DFT results

## IrGa in P2_1/c, no. 14
r²SCAN results
average DOS within approximately ±0.2 eV of the Fermi level: 0.515 states/eV per atom

## BaLuCuNiO5 in P4mm, no. 99
rSCAN results
average DOS within approximately ±0.2 eV of the Fermi level: 0.411 states/eV per atom

## CoFe5 in Amm2, no. 38, +0.8% [100] uniaxial strain
GGA-PBEsol results
remark: doubtful
average DOS within approximately ±0.2 eV of the Fermi level: 1.166 states/eV per atom
spin polarization near EF: 4.16 %
largest single-site spin moment (m_max): 0.919 μ_B
total energy per atom referenced to zero strain: 0.956 meV/atom
uniaxial stress (tension positive): 3.798 GPa

## MnCr2Co3 in C2/m, no. 12
r2SCAN+rVV10 results
average DOS within approximately ±0.2 eV of the Fermi level: 0.890 states/eV per atom

## Sr6In2O in Fm-3m, no. 225
WC results
average DOS within approximately ±0.2 eV of the Fermi level: 1.199 states/eV per atom

## Pd2C in I4/mcm, no. 140, keeping the Pd2B lattice
HSE results
average DOS within approximately ±0.2 eV of the Fermi level: 0.228 states/eV per atom

## VMnAl2 in P4/mmm, no. 123, -1.5% isotropic strain within the (001) plane
HISS results
average DOS within approximately ±0.2 eV of the Fermi level: 0.292 states/eV per atom
spin polarization near EF: -71.05 %
largest single-site spin moment (m_max): 3.495 μ_B

## RbNdO2 in R-3m, no. 166
PBEsol+SOC results
average DOS within approximately ±0.2 eV of the Fermi level: 1.175 states/eV per atom
largest single-site spin moment (m_max): 2.801 μ_B
largest magnitude of the atomic orbital moment μL: 1.631 μ_B

## TiPt2SSe5 in P3m1
rSCAN results
average DOS within approximately ±0.2 eV of the Fermi level: 0.128 states/eV per atom

## Mo2Si in P-31m
SCAN results
average DOS within approximately ±0.2 eV of the Fermi level: 0.428 states/eV per atom

## Ca3ScPt4 in P4/mmm, no. 123
vdW-DF-cx+U results
remark: doubtful
average DOS within approximately ±0.2 eV of the Fermi level: 0.483 states/eV per atom

## Co2Pt2Ni3 in R-3m, no. 166, -2.4% [1-100] uniaxial strain
r²SCAN results
average DOS within approximately ±0.2 eV of the Fermi level: 1.040 states/eV per atom
spin polarization near EF: -71.58 %
largest single-site spin moment (m_max): 2.056 μ_B
total energy per atom referenced to zero strain: 6.971 meV/atom
uniaxial stress (tension positive): -7.642 GPa

## Co2NiAl in P4/mmm
r²SCAN results
average DOS within approximately ±0.2 eV of the Fermi level: 0.669 states/eV per atom
mean carrier speed at the Fermi energy: 2.490 10⁵ m/s
spin polarization near EF: -69.46 %
largest single-site spin moment (m_max): 1.599 μ_B

## Ga4NP2As in Pmm2, no. 25
DFT-LDA results
average DOS within approximately ±0.2 eV of the Fermi level: 0.021 states/eV per atom

## aluminum
AM05 results
average DOS within approximately ±0.2 eV of the Fermi level: 0.380 states/eV per atom
mean carrier speed at the Fermi energy: 14.80 10⁵ m/s

## CoV in Pm-3m, no. 221
r²SCAN results
remark: doubtful: the average over energy may be far from the value at the Fermi level itself, and can even change the other way
average DOS within approximately ±0.2 eV of the Fermi level: 0.521 states/eV per atom

## Mg3YLu2Ir2Au in Amm2, no. 38
r²SCAN results
average DOS within approximately ±0.2 eV of the Fermi level: 0.533 states/eV per atom

## Sc6In2N in Fm-3m, no. 225, -1.5% isotropic strain within the (111) plane
rSCAN results
average DOS within approximately ±0.2 eV of the Fermi level: 0.964 states/eV per atom

## nickel oxide in R3m, no. 160
r²SCAN results
remark: doubtful: two programs disagree under PBEsol
average DOS within approximately ±0.2 eV of the Fermi level: 0.286 states/eV per atom

## Nb5Cr in Cmmm, no. 65, -1% isotropic strain within the (001) plane
GGA-PBEsol results
average DOS within approximately ±0.2 eV of the Fermi level: 1.244 states/eV per atom
total energy per atom referenced to zero strain: 2.810 meV/atom
direction-averaged in-plane stress σip (positive for tension): -2.732 GPa

## NiZn2Al in P6_3/mmc, no. 194, keeping the PtZn2Al lattice
LAK results
average DOS within approximately ±0.2 eV of the Fermi level: 0.265 states/eV per atom

## Lu4SiSe3 in I4/mmm, no. 139
DFT-LDA results
average DOS within approximately ±0.2 eV of the Fermi level: 0.313 states/eV per atom

## Sn2Cd3Se2Te3 in Imm2
r²SCAN results
average DOS within approximately ±0.2 eV of the Fermi level: 0.159 states/eV per atom

## TaCoAl in P-62m
DFT-LDA results
average DOS within approximately ±0.2 eV of the Fermi level: 0.521 states/eV per atom